Q: What does RPBE//r2SCAN+rVV10 give for the reaction Ti* + 4 F* + H2(g) → Ti vacancy + TiHF3(g) + HF(g) at a top Ti atom (originally bonded to 4 O and 2 F) on fluorinated anatase TiO2(101), with 10.3 F per nm² (1.16 nm² cell) (remark: r2SCAN+rVV10 missed its lab check on which materials etch)?
A: The overall reaction energy per atom removed is 3.09 eV.

Task: estimate the HSE06-D3(BJ)//r2SCAN+rVV10 result for the reaction Al* + 3 F* + 3 Hacnac(g) → Al vacancy + Al(acnac)3(g) + 3 HF(g) (acnac = 4-iminopent-2-en-2-olate) at a top Al atom (originally bonded to 6 F) on 6-coordinate surface site on α-AlF3(01-12) (in-plane supercell area: 1.92 nm2) (remark: r2SCAN+rVV10 missed its lab check on which materials etch).
Answer: overall reaction energy per atom removed 4.85 eV

Task: estimate the RPBE//r2SCAN+rVV10 result for the etch reaction Ni(s) + CO(g) → Ni(CO)(g) of Ni (bulk) in Fm-3m (remark: not checked against measurements).
Answer: overall reaction energy per atom removed 1.79 eV

Task: estimate the HSE06-D3(BJ)//r2SCAN+rVV10 result for the reaction Ba* + 2 F* + 2 Al(CH3)3(g) → Ba vacancy + Ba(CH3)2(g) + 2 AlF(CH3)2(g) at a top Ba atom (originally bonded to 7 F) on BaF2(111) (1.48 nm² cell) (remark: r2SCAN+rVV10 missed its lab check on which materials etch).
Answer: overall reaction energy per atom removed 7.37 eV

Task: estimate the r2SCAN+rVV10 result for the etch reaction ZnF2(s) + 2 THF(g) → ZnF2(THF)2(g) of ZnF2 (bulk) in P42/mnm.
Answer: overall reaction energy per atom removed 1.10 eV

Task: estimate the HSE06-D3(BJ)//r2SCAN+rVV10 result for the reaction Hf* + 4 F* + 2 H(Me2amd)(g) → HfF2(Me2amd)2(g) + 2 HF(g) (Me2amd = N,N'-dimethylacetamidinate) at the added Hf atom (originally bonded to 6 F) on HfF4(100) + 1 HfF4 unit (in-plane supercell area: 1.52 nm2) (remark: r2SCAN+rVV10 missed its lab check on which materials etch).
Answer: overall reaction energy per atom removed 2.22 eV

Q: What does ωB97M-V//r2SCAN+rVV10 give for the etch reaction 1/2 Y2O3(s) + 3 HCl(g) + en(g) → YCl3(en)(g) + 1.5 H2O(g) (en = ethylenediamine) of Y2O3 (bulk) in Ia-3 (remark: only r2SCAN+rVV10 has a lab check's verdict)?
A: The overall reaction energy per atom removed is -1.15 eV.

Task: estimate the r2SCAN+rVV10 result for the etch reaction 1/2 Al2O3(s) + 3 HCl(g) + 2 THF(g) → AlCl3(THF)2(g) + 1.5 H2O(g) of Al2O3 (bulk) in R-3c.
Answer: overall reaction energy per atom removed -0.86 eV

Task: estimate the ωB97M-V//r2SCAN+rVV10 result for the reaction Zr* + 4 F* + 2 CH3OH(g) → Zr vacancy + ZrF2(OCH3)2(g) + 2 HF(g) at a top Zr atom (originally bonded to 6 F) on amorphous ZrF4 (in-plane supercell area: 1.39 nm2) (remark: r2SCAN+rVV10 missed its lab check on which materials etch; one site of one small amorphous model).
Answer: overall reaction energy per atom removed 3.76 eV

Q: What does r2SCAN+rVV10 give for the reaction Fe* + 3 F* + 3 Al(CH3)3(g) → Fe vacancy + Fe(CH3)3(g) + 3 AlF(CH3)2(g) at a top Fe atom (originally bonded to 5 F) on FeF3(01-12) at its fivefold site (1.33 nm² cell) (remark: this method missed its lab check on which materials etch)?
A: The overall reaction energy per atom removed is 2.97 eV.

Task: estimate the r2SCAN+rVV10 result for the reaction Cd* + 2 F* + 2 HBr(g) → Cd vacancy + CdBr2(g) + 2 HF(g) at a top Cd atom (originally bonded to 7 F) on (111) CdF2 (in-plane supercell area: 1.50 nm2) (remark: this method missed its lab check on which materials etch).
Answer: overall reaction energy per atom removed 2.63 eV

Q: What does ωB97M-V//r2SCAN+rVV10 give for the reaction Mn* + 2 Cl* + HBr(g) → Mn vacancy + MnClBr(g) + HCl(g) at a top Mn atom (originally bonded to 5 Cl) on (10-14) MnCl2 (in-plane supercell area: 1.58 nm2) (remark: r2SCAN+rVV10 missed its lab check on which materials etch)?
A: The overall reaction energy per atom removed is 2.97 eV.

Q: What does ωB97M-V//r2SCAN+rVV10 give for the reaction Zr* + 4 F* + 2 HNMe2(g) → Zr vacancy + ZrF2(NMe2)2(g) + 2 HF(g) at a top Zr atom (originally bonded to 6 F; already out on the surface, 6.4 Å from its lattice site) on fluorinated monoclinic ZrO2(-111), with 18.0 F per nm² (in a rebuilt form of the surface, 1.33 nm² cell) (remark: r2SCAN+rVV10 missed its lab check on which materials etch; the surface has many rebuilt forms, and lower ones may exist; the surface is metastable, as it has a lower form)?
A: The overall reaction energy per atom removed is 4.88 eV.

Q: What does r2SCAN+rVV10 give for the etch reaction GaF3(s) + 2 C2H6(g) → GaF(C2H5)2(g) + 2 HF(g) of GaF3 (bulk) in R-3c?
A: The overall reaction energy per atom removed is 4.68 eV.

Task: estimate the rev-vdW-DF2//r2SCAN+rVV10 result for the etch reaction CuCl(s) + HBr(g) → CuBr(g) + HCl(g) of CuCl (bulk) in F-43m (remark: only r2SCAN+rVV10 has a lab check's verdict).
Answer: overall reaction energy per atom removed 2.00 eV

Task: estimate the r2SCAN+rVV10 result for the reaction Li* + F* + THF(g) → Li vacancy + LiF(THF)(g) at a top Li atom (originally bonded to 5 F) on LiF(100) (1.18 nm² cell) (remark: not checked against measurements).
Answer: overall reaction energy per atom removed 3.29 eV

Task: estimate the ωB97M-V//r2SCAN+rVV10 result for the etch reaction LaCl3(s) + PEt3(g) → LaCl3(PEt3)(g) of LaCl3 (bulk) in P63/m (remark: only r2SCAN+rVV10 has a lab check's verdict).
Answer: overall reaction energy per atom removed 2.44 eV

Task: estimate the r2SCAN+rVV10 result for the reaction Ca* + 2 HCl(g) + 2 NH3(g) → Ca vacancy holding 2 H + CaCl2(NH3)2(g) at a top Ca atom (originally bonded to 5 O) on bare CaO(100) (1.37 nm² cell) (remark: not checked against measurements).
Answer: overall reaction energy per atom removed -1.93 eV

Task: estimate the RPBE//r2SCAN+rVV10 result for the reaction Hf* + 4 Cl* + 4 iPrOH(g) → Hf vacancy + Hf(OiPr)4(g) + 4 HCl(g) at a top Hf atom (originally bonded to 4 O and 3 Cl) on chlorinated m-HfO2(-111), Cl areal density 9.2 × 10¹⁴ cm⁻² (in-plane supercell area: 1.31 nm2) (remark: r2SCAN+rVV10 missed its lab check on which materials etch; includes the strain of a crowded layer; may include a rearrangement of the surface).
Answer: overall reaction energy per atom removed -1.12 eV

Q: What does RPBE//r2SCAN+rVV10 give for the reaction Ni* + 2 HCl(g) + TMEDA(g) → Ni vacancy holding 2 H + NiCl2(TMEDA)(g) (TMEDA = tetramethylethylenediamine) at a top Ni atom (originally bonded to 5 O) on NiO (100) surface, no adsorbates (in-plane supercell area: 1.38 nm2) (remark: not checked against measurements)?
A: The overall reaction energy per atom removed is -1.35 eV.

Q: What does ωB97M-V//r2SCAN+rVV10 give for the reaction Hf* + 4 F* + 4 Zn(C2H5)2(g) → Hf vacancy + Hf(C2H5)4(g) + 4 ZnF(C2H5)(g) at a top Hf atom (originally bonded to 6 F) on amorphous HfF4 (1.39 nm² cell) (remark: r2SCAN+rVV10 missed its lab check on which materials etch; one site of one small amorphous model)?
A: The overall reaction energy per atom removed is 7.95 eV.

Q: What does r2SCAN+rVV10 give for the etch reaction PdCl2(s) + 2 CH3CN(g) → PdCl2(CH3CN)2(g) of PdCl2 (bulk) in Pnnm?
A: The overall reaction energy per atom removed is 0.10 eV.

Q: What does RPBE//r2SCAN+rVV10 give for the reaction Cr* + 3 F* + 3 Hhfac(g) → Cr vacancy + Cr(hfac)3(g) + 3 HF(g) at a top Cr atom (originally bonded to 5 F) on five-coordinate site of CrF3(01-12) (in-plane supercell area: 1.27 nm2) (remark: r2SCAN+rVV10 missed its lab check on which materials etch; includes a rearrangement of the surface; its electronic state is in doubt)?
A: The overall reaction energy per atom removed is 1.75 eV.

Task: estimate the RPBE//r2SCAN+rVV10 result for the etch reaction SnF4(s) + DME(g) → SnF4(DME)(g) (DME = 1,2-dimethoxyethane) of SnF4 (bulk) in I4/mmm (remark: only r2SCAN+rVV10 has a lab check's verdict).
Answer: overall reaction energy per atom removed -0.31 eV

Q: What does rev-vdW-DF2//r2SCAN+rVV10 give for the reaction Sn* + 4 F* + 3 HI(g) → Sn vacancy + SnFI3(g) + 3 HF(g) at a top Sn atom (originally bonded to 5 O and 1 F) on fluorinated rutile SnO2(110), with 9.3 F per nm² (1.29 nm² cell) (remark: r2SCAN+rVV10 missed its lab check on which materials etch; sensitive to the slab's thickness)?
A: The overall reaction energy per atom removed is 2.70 eV.

Task: estimate the ωB97M-V//r2SCAN+rVV10 result for the etch reaction 1/2 Fe2O3(s) + 3 Hhfac(g) → Fe(hfac)3(g) + 1.5 H2O(g) of Fe2O3 (bulk) in R-3c (remark: only r2SCAN+rVV10 has a lab check's verdict; another spin state is close in energy).
Answer: overall reaction energy per atom removed -0.30 eV

Task: estimate the r2SCAN+rVV10 result for the reaction Sc* + 3 F* + 2 CH3SH(g) → Sc vacancy + ScF(SCH3)2(g) + 2 HF(g) at a top Sc atom (originally bonded to 5 F) on five-coordinate site of ScF3(100) (in-plane supercell area: 1.62 nm2) (remark: this method missed its lab check on which materials etch; includes a rearrangement of the surface; the vacancy's form may be peculiar to r2SCAN+rVV10).
Answer: overall reaction energy per atom removed 7.24 eV

Q: What does rev-vdW-DF2//r2SCAN+rVV10 give for the etch reaction 1/2 Sc2O3(s) + 3 CH3OH(g) → Sc(OCH3)3(g) + 1.5 H2O(g) of Sc2O3 (bulk) in Ia-3 (remark: only r2SCAN+rVV10 has a lab check's verdict)?
A: The overall reaction energy per atom removed is 2.41 eV.

Task: estimate the r2SCAN+rVV10 result for the etch reaction InF3(s) + 3 H2O(g) → In(OH)3(g) + 3 HF(g) of InF3 (bulk) in R-3c.
Answer: overall reaction energy per atom removed 4.56 eV

Q: What does ωB97M-V//r2SCAN+rVV10 give for the etch reaction MgF2(s) + 2 CF3COOH(g) → Mg(CF3COO)2(g) + 2 HF(g) of MgF2 (bulk) in P42/mnm (remark: only r2SCAN+rVV10 has a lab check's verdict)?
A: The overall reaction energy per atom removed is 3.29 eV.

Q: What does r2SCAN+rVV10 give for the etch reaction W(s) + 5 CO(g) → W(CO)5(g) of W (bulk) in Im-3m (remark: not checked against measurements)?
A: The overall reaction energy per atom removed is -2.94 eV.

Task: estimate the RPBE//r2SCAN+rVV10 result for the etch reaction Fe(s) + 2 HCl(g) + N2H4(g) → FeCl2(N2H4)(g) + H2(g) of Fe (bulk) in Im-3m (remark: only r2SCAN+rVV10 has a lab check's verdict).
Answer: overall reaction energy per atom removed -0.45 eV